Simulation summary

hexagonal LuKO2 (P63/mmc), sheared by +4.5% between the [1-100] and [11-20] axes by HSE06 => lowest q = 0 optical phonon frequency ν_opt (minus sign if imaginary) 39.37 1/cm
rhombohedral NiCaF6 (R-3), uniaxial ε_[1-100] = +4.5%, ε_⊥ = 0 by r²SCAN => lowest q = 0 optical phonon frequency ν_opt (minus sign if imaginary) 106.8 1/cm, one-third of the trace of the high-frequency dielectric tensor 2.622, directionally averaged long-wavelength refractive index 1.619
hexagonal CdCaNH (P63mc) by r²SCAN => lowest q = 0 optical phonon frequency ν_opt (minus sign if imaginary) 49.68 1/cm, one-third of the trace of the high-frequency dielectric tensor 5.901, directionally averaged long-wavelength refractive index 2.429
cubic YAl3 (Pm-3m), lattice parameters set to Mg3Y values by r²SCAN => lowest q = 0 optical phonon frequency ν_opt (minus sign if imaginary) 45.00 1/cm
monoclinic SnCdAg2Te3Se (Cm) by r²SCAN => lowest q = 0 optical phonon frequency ν_opt (minus sign if imaginary) 27.21 1/cm
orthorhombic ZrSi2C3 (Imm2) by PBEsol => lowest q = 0 optical phonon frequency ν_opt (minus sign if imaginary) 167.0 1/cm
tetragonal BeMgGe2P4 (I-4), biaxial ε_∥ = +1%, (110) plane by PET-OMAD-S (machine-learned potential) => lowest q = 0 optical phonon frequency ν_opt (minus sign if imaginary) 111.0 1/cm
monoclinic GaB3As2BiSb (Cm) by PET-OMat-S (machine-learned potential) => lowest q = 0 optical phonon frequency ν_opt (minus sign if imaginary) 55.85 1/cm
chalcopyrite ZnSiP2 by PBEsol => lowest q = 0 optical phonon frequency ν_opt (minus sign if imaginary) 98.72 1/cm
Li2O (Fm-3m), +3% uniaxial strain along [111] by PBEsol => lowest q = 0 optical phonon frequency ν_opt (minus sign if imaginary) 398.2 1/cm, κ_ph(300 K) perpendicular to the c axis 17.97 W/m-K, c-axis component of the lattice thermal conductivity tensor at 300 K 15.28 W/m-K, orientation-averaged phonon thermal conductivity at 300 K for isotopically pure material 17.51 W/m-K
ScZrN (P-6m2) by PET-OMAD-S (machine-learned potential) => lowest q = 0 optical phonon frequency ν_opt (minus sign if imaginary) 49.79 1/cm
rhombohedral SnCu2Sr (R-3m) by MACE-MPA-0 (machine-learned potential) => lowest q = 0 optical phonon frequency ν_opt (minus sign if imaginary) 50.65 1/cm
Mg2SeTe (I-42d), at 6 GPa by PBEsol => lowest q = 0 optical phonon frequency ν_opt (minus sign if imaginary) 32.16 1/cm, average κ_L at 300 K 1.434 W/m-K, κ_ph(300 K) perpendicular to the c axis 1.463 W/m-K, c-axis component of the lattice thermal conductivity tensor at 300 K 1.377 W/m-K, orientation-averaged phonon thermal conductivity at 300 K for isotopically pure material 1.450 W/m-K
tetragonal SnCd2Mg (P4/mmm) by SevenNet-l3i5 (machine-learned potential) => lowest q = 0 optical phonon frequency ν_opt (minus sign if imaginary) 40.43 1/cm
tetragonal NaLaOSe (P4/nmm) by SevenNet-l3i5 (machine-learned potential) => lowest q = 0 optical phonon frequency ν_opt (minus sign if imaginary) 52.77 1/cm
AgCu2Pt (Ama2) by PET-MAD-S 1.6 (machine-learned potential) => lowest q = 0 optical phonon frequency ν_opt (minus sign if imaginary) 55.00 1/cm
InAsO4 (I41/a) by r²SCAN => lowest q = 0 optical phonon frequency ν_opt (minus sign if imaginary) 125.5 1/cm
1T-NbSe2, -0.75% uniaxial deformation along [1-100] by optPBE-vdW => lowest q = 0 optical phonon frequency ν_opt (minus sign if imaginary) 142.8 1/cm
orthorhombic Al4CuCoIr2 (C222) by PBEsol => lowest q = 0 optical phonon frequency ν_opt (minus sign if imaginary) 91.04 1/cm
tetragonal MoTiN (P4/nmm) by HSE06 => lowest q = 0 optical phonon frequency ν_opt (minus sign if imaginary) 146.6 1/cm
LiSr2CuO4 (P4/mmm), on the lattice of LiSr2AgO4 by r²SCAN (remark: doubtful: two programs disagree under PBEsol) => lowest q = 0 optical phonon frequency ν_opt (minus sign if imaginary) 36.93 1/cm
trigonal ZnCd2MgO4 (P3m1) by PET-MAD-S 1.6 (machine-learned potential) => lowest q = 0 optical phonon frequency ν_opt (minus sign if imaginary) 37.85 1/cm, average κ_L at 300 K 10.04 W/m-K, κ_ph(300 K) perpendicular to the c axis 12.38 W/m-K, c-axis component of the lattice thermal conductivity tensor at 300 K 5.357 W/m-K, orientation-averaged phonon thermal conductivity at 300 K for isotopically pure material 10.45 W/m-K
Cu3Au-type Ir3V, under an applied pressure of 3 GPa by r²SCAN => lowest q = 0 optical phonon frequency ν_opt (minus sign if imaginary) 122.9 1/cm
tetragonal PdPtCa2 (P4/mmm) by HSE12s => lowest q = 0 optical phonon frequency ν_opt (minus sign if imaginary) 66.68 1/cm
cubic AlCuNiTi (F-43m), biaxial ε_∥ = +0.5%, (001) plane by PBEsol => lowest q = 0 optical phonon frequency ν_opt (minus sign if imaginary) 130.6 1/cm
tetragonal AlAuNi2 (P4/mmm) by HSE06 => lowest q = 0 optical phonon frequency ν_opt (minus sign if imaginary) 125.4 1/cm
omega-Fe by EAM (force field) => lowest q = 0 optical phonon frequency ν_opt (minus sign if imaginary) -193.8 1/cm
rhombohedral Ir4Sb4Se3S (R3) by PBEsol => lowest q = 0 optical phonon frequency ν_opt (minus sign if imaginary) 100.2 1/cm
cubic FeMn2Si (F-43m) by r²SCAN (remark: not the ground state; doubtful: the run may have ended in a false, metastable or unconverged electronic or spin state) => lowest q = 0 optical phonon frequency ν_opt (minus sign if imaginary) 194.8 1/cm
cubic CuZnSi (F-43m) by SevenNet-l3i5 (machine-learned potential) => lowest q = 0 optical phonon frequency ν_opt (minus sign if imaginary) 122.2 1/cm
Al2NP (R3m), at 10 GPa by r²SCAN => lowest q = 0 optical phonon frequency ν_opt (minus sign if imaginary) 156.7 1/cm
rhombohedral PtRu3Gd2 (R-3m) by PBEsol => lowest q = 0 optical phonon frequency ν_opt (minus sign if imaginary) 87.20 1/cm